DFT results

1. Zn2SSe [R3m], external pressure of 3 GPa: HSE06 theoretical band gap 2.64 eV
2. Ca2TiSiO6 [Fm-3m], +4.5% biaxial strain parallel to (001): r²SCANh theoretical band gap 3.43 eV
3. wurtzite SiGe [P63mc], -1.2% uniaxial strain along [11-20]: GFN1-xTB (tight binding) theoretical band gap 0.37 eV [observed: Si0.5Ge0.5 (alloy, amorphous): optical gap 1.43 eV (film, hydrogenated a-Si,Ge:H, about 50 at.% Ge, magnetron sputtered, Tauc plot)]
4. Zr2TiMoN4 [I-4m2], +2% biaxial strain in the (001) plane, other dimensions held: LDA mean density of states in a window of roughly ±0.2 eV centred on EF 0.593 states/eV per atom
5. Ti4Nb4Si5Ge3 [Pm]: PBEsol shortest center-to-vertex distance in the Ge coordination polyhedron 2.535 angstrom, first-shell Ge bond distance (max.) 3.095 angstrom
6. BeAl2CSi [P3m1], external pressure of 3 GPa: PBE mean density of states in a window of roughly ±0.2 eV centred on EF 0.118 states/eV per atom
7. NaPSSe [R3m]: PET-OMAD-S+D3(BJ) (machine-learned potential) G_VRH 35.99 GPa, E_VRH 89.13 GPa, elastic constant C11 116.5 GPa, elastic constant C12 34.16 GPa, elastic constant C13 30.93 GPa, elastic constant C33 90.21 GPa
8. MgZnGe2O6 [R3], +2% biaxial strain in the (0001) plane, other dimensions held: PBEsol strain energy Es 10.88 meV per atom, mean in-plane stress (negative in compression) 9.075 GPa
9. LaCrGe2 [Cmcm], +1.12% [100]/[001] shear strain: WC net magnetic moment μ 0.86 μ_B/atom
10. TaNbO5 [Cmcm]: PBE+U theoretical band gap 1.19 eV
11. WPI [P-6m2]: rev-vdW-DF2 ρ 9.290 g/cc, average nearest-neighbour interatomic distance 2.631 angstrom, unit cell dimension a 3.375 angstrom, unit cell dimension c 12.39 angstrom, mean distance between the tungsten site and the 6 closest atoms 2.631 angstrom
12. demicheleite-(I) (BiSI) [Pnma], -1.5% uniaxial strain along [100]: LDA electron effective mass m* 0.26 m0